At the GGA-PBEsol level, RbScMgBr6 (#149) shows a shear modulus (Hill average) of 6.25 GPa, a Young's modulus (Hill average) of 16.38 GPa, an elastic constant C11 of 31.02 GPa, an elastic constant C12 of 13.09 GPa and an elastic constant C13 of 10.16 GPa.

According to GGA-PBEsol, K2Mg2PBi (P4mm) has a shear modulus (Hill average) of 17.31 GPa, a Young's modulus (Hill average) of 42.37 GPa, an elastic constant C11 of 62.05 GPa, an elastic constant C12 of 7.55 GPa and an elastic constant C13 of 14.01 GPa.

At the PET-OMAD-S (machine-learned potential) level, ScHfW4 (#216) shows a shear modulus (Hill average) of 79.48 GPa, a Young's modulus (Hill average) of 210.7 GPa, an elastic constant C11 of 291.2 GPa, an elastic constant C12 of 155.6 GPa, an elastic constant C44 of 88.38 GPa and a Poisson's ratio (Hill average) of 0.325.

At the PET-OMat-S (machine-learned potential) level, ScZr4TaSi4 (#83) shows a shear modulus (Hill average) of 84.20 GPa, a Young's modulus (Hill average) of 208.7 GPa, an elastic constant C11 of 251.3 GPa, an elastic constant C12 of 71.35 GPa, an elastic constant C13 of 90.79 GPa and an elastic constant C33 of 195.7 GPa.

According to GGA-PBEsol, B2 ScIr (Pm-3m) has a shear modulus (Hill average) of 63.52 GPa, a Young's modulus (Hill average) of 170.9 GPa, an elastic constant C11 of 233.5 GPa, an elastic constant C12 of 158.8 GPa, an elastic constant C44 of 90.69 GPa and a Poisson's ratio (Hill average) of 0.345.

According to SevenNet-l3i5 (machine-learned potential), Sc3SeS2 (#63) has a shear modulus (Hill average) of 38.00 GPa, a Young's modulus (Hill average) of 100.6 GPa, a highest zone-centre vibration of the computed cell of 289.1 cm⁻¹, an energy of mixing from ScS and ScSe in the P63/mmc structure of -3.133 meV/atom, a Poisson's ratio (Hill average) of 0.323 and a longitudinal speed of sound in a polycrystal of 5.986 km/s.

According to PET-OMAD-S (machine-learned potential), MgCd4Se5 (#82) has a shear modulus (Hill average) of 13.97 GPa, a Young's modulus (Hill average) of 38.29 GPa, an elastic constant C11 of 64.36 GPa, an elastic constant C12 of 39.59 GPa, an elastic constant C13 of 44.08 GPa and an elastic constant C33 of 59.63 GPa.

According to PET-OMAD-S (machine-learned potential), Y3Tl3ZrTe8 (#166) has a shear modulus (Hill average) of 19.44 GPa, a Young's modulus (Hill average) of 47.65 GPa, an elastic constant C11 of 56.80 GPa, an elastic constant C12 of 13.54 GPa, an elastic constant C13 of 18.65 GPa and an elastic constant C33 of 45.64 GPa.